Computed values

Q: What does LAK on r2SCAN geometries give for a Zn atom (bonded to 4 O at 1.92 to 2.02 Å) in amorphous InGaZnO4 (a-InGaZnO4) (defect-free, quenched sample 7) (remark: such values missed their lab check; a learned potential made the glass; the sign means little, as η is near 1)?
A: The quadrupole coupling C_Q of ⁶⁷Zn is -25.9 MHz.